{"compound": "SbN9", "space_group": "R-3", "system": "under 8 GPa", "method": "HSE06+D3(BJ)", "remark": "without LO-TO splitting", "maximum zone-center phonon frequency (no LO-TO splitting) [1/cm]": 2314}